First-principles data

| Compound | Case | Functional | Remark | net spin magnetic moment in charge state +1 [Bohr magnetons] |
|---|---|---|---|---|
| C on Si's site with added F near the interface of nitrided SiO2 on the polar faces of 4H-SiC | 0.7 Å from interface 1 into the 4H-SiC, Si-face (0001) 4H-SiC in contact with nitrided SiO2 | HSE | one site in one model | 0.00 |